* PbPo2(001) (I4/mcm): r2SCAN+rVV10 specific surface energy 0.38 J/m²
* K2NaBP2 (C2/m): HSE06+D3 calculated band gap 2.59 eV
* HgY4Se2 (Cmcm): r2SCAN+rVV10 ΔH_f -1.38 eV/atom
* CdYCsTe3(010) (Cmcm): DFT-r2SCAN specific surface energy 0.19 J/m²
* Mg2SrO3 (P-3m1): DFT-r2SCAN ΔH_f -2.79 eV/atom
* Rb2SiF6 (Fm-3m): r2SCAN+rVV10 net magnetic moment μ 0.00 μB/atom
* scheelite-type HfGeO4: DFT-r2SCAN elongation of the crystal's equilibrium form 1, flatness of the Wulff construction 1.29, area fraction of the dominant facet family in the Wulff shape 22 %, weighted surface energy of the Wulff shape 1.52 J/m², formation energy of a 5 nm nanoparticle -2.703 eV/atom, equilibrium morphology sphericity 0.94
* ScCuBa2O4 (P4/mmm): r2SCAN+U average volume per atom 17.0 Å³/atom